Simulation summary

crystal	space group	case	method	remark	surface energy [J m-2]
PtBaGe3 (100) surface	I4mm, #107	film 6.8 angstroms in thickness	DFT (PBEsol)	-	0.87
Sn5AgSb4 (100) surface	I4/mmm, #139	film 12.0 angstroms in thickness	r2SCAN+D3(BJ)-ATM	-	0.38
Al4Ir5W (110) surface	P4/mmm, #123	film 4.1 angstroms in thickness	r2SCAN+D3(BJ)-ATM	-	2.83
RuLa2Si (11-20) surface	R3m, #160	film 4.2 angstroms in thickness	optB88-vdW	doubtful: it includes the strain energy of another functional's geometry	1.03
AgPd3 (0001) surface	P63/mmc, #194	film 6.9 angstroms in thickness	hybrid DFT (HSE06)	doubtful: it includes the strain energy of another functional's geometry	1.06
Cu5Pt4 (001) surface	I4/mmm, #139	film 5.7 angstroms in thickness	DFT (r2SCAN)	-	2.01
HCdOF	Pmn21	(100) surface, 12.1 Å film	vdW-DF3-opt2	doubtful: it includes the strain energy of another functional's geometry	0.76
VFrTe2 (100) surface	C2/c, #15	film 11.3 angstroms in thickness	r2SCAN+D3(BJ)-ATM	doubtful: it includes the strain energy of another functional's geometry	0.23
Ti4TaRu5	P4/mmm	(101) surface, 12.0 Å film	hybrid DFT (HSE06)	doubtful: it includes the strain energy of another functional's geometry	3.13
Cd2OS (110) surface	I-42d, #122	film 5.8 angstroms in thickness	SevenNet-l3i5 (machine-learned potential)	-	0.48
In2Al3Sb5	Imm2	(100) surface, 8.9 Å film	hybrid DFT (HSE06)	-	0.52
SrIrGe3	I4mm	(100) surface, 13.3 Å film	DFT (PBEsol)	-	1.02
Al4Mo2Sc (101) surface	I4/mmm, #139	film 12.3 angstroms in thickness	PET-OMAD-S (machine-learned potential)	-	1.94
AlAu8 (100) surface	C2/m, #12	film 8.8 angstroms in thickness	hybrid DFT (HSE06)	doubtful: it includes the strain energy of another functional's geometry	0.98
In3PtY4 (110) surface	P4/mmm, #123	film 10.0 angstroms in thickness	hybrid DFT (HSE06)	doubtful: it includes the strain energy of another functional's geometry	0.92
YCa4Se5 (110) surface	I4/m, #87	film 13.0 angstroms in thickness	DFT (LDA)	doubtful: it includes the strain energy of another functional's geometry	0.80